Simulation summary

According to GGA-PBEsol, Hg4MgSSeTe3 [Cm] has a B0 of 44 GPa.

According to PET-OMAD-S (machine-learned potential), BiCa4Te2Cl [I4/mmm] has a B0 of 34 GPa.

According to PET-OMat-S (machine-learned potential), YIr2Zn [R3m] has a B0 of 120 GPa.

At the GGA-PBEsol level, Ni2LaSrSb2 [P-3m1] shows a B0 of 74 GPa.

According to PET-OMAD-S (machine-learned potential), sodium arsenide [P6_3/mmc] has a B0 of 23 GPa. As measured, it has a bulk modulus of 24.5 GPa (α).

At the PET-OMat-S (machine-learned potential) level, BaAu5Zn [I-4m2] shows a B0 of 86 GPa.

At the GGA-PBEsol level, KRbGeAs2 [Ima2] shows a B0 of 21 GPa.

According to HSE06, Al3Zr6CN2 [C2/m] has a B0 of 143 GPa.

According to GGA-PBEsol, ZnHg2Te3 [I-4m2] has a B0 of 44 GPa.

According to GGA-PBEsol, TiTaZrSi6 [P2] has a B0 of 163 GPa.

According to BEEF-vdW, gallium niobate [F-43m] has a B0 of 85 GPa.

According to GGA-PBEsol, Ta2Pd [P4/nmm] has a B0 of 217 GPa.

According to PET-OMat-S (machine-learned potential), AgHfSc4 [P4/mmm] has a B0 of 65 GPa.

According to GGA-PBEsol, SnSi3CGe3 [P3m1] has a B0 of 88 GPa.

According to GGA-PBEsol, Hg5SSeTe3 [Cm] has a B0 of 46 GPa.

At the GGA-PBEsol level, Ga3Cd3Sb3Se2S [Cm] (remark: doubtful: it relaxed to a cell whose proportions differ from the given one's by over 8%) shows a B0 of 53 GPa.

According to GGA-PBEsol, copper selenophosphate [I-42m] has a B0 of 75 GPa.

At the MACE-MPA-0 (machine-learned potential) level, Ni5Mg [Cmmm] shows a B0 of 142 GPa.

According to r²SCAN, NaAsS2 [C2/c] has a B0 of 27 GPa.

According to GGA-PBEsol, AlGaInP3 [Pmm2] has a B0 of 79 GPa.

According to GGA-PBEsol, Rh2Hf2AsP [P-4m2] has a B0 of 173 GPa.

According to GGA-PBEsol, AlZnPdRh [P4mm] has a B0 of 187 GPa.

According to rigid-ion Morse (force field), TiMg4SiO8 [F-43m] has a B0 of 165 GPa.

According to GGA-PBEsol, Hf2MgB6 [P6/mmm] has a B0 of 223 GPa.